crystal & symmetry & case & theory & remark & substitutional energy [eV] \\
\hline
ZrNbRu2 & #123 & Mo_Zr center, 1 in every 8 substituted & r2SCAN meta-GGA & - & 1.0 \\
2H-stannic sulfide & #164 & Ag_Sn center, 1 in every 9 substituted & r2SCAN+rVV10 & - & 3.0 \\
Co2Al5 & #194 & vanadium dopant on an Al site (next to 6 Al and 6 Co), 1 in every 20 substituted & DFT-LDA & doubtful: it includes the strain energy of another functional's geometry & 0.7 \\
In2Al3PAs4 & #119 & Si_As center (site 1 of 2), 1 in every 12 substituted & r2SCAN meta-GGA & - & 2.1 \\